With r2SCAN, we obtain for a substitutional zinc impurity at the silver site (ZnAg) in CdCuAgGeSe4 (space group I-4) (site fraction 1/4) a substitutional energy of -0.3 eV.
With HSE06, we obtain for a substitutional lithium impurity at the copper site (LiCu) in åkermanite-type CuSr2Si2O7 (site fraction 1/4) (remark: doubtful: it includes the strain energy of another functional's geometry) a substitutional energy of -0.2 eV.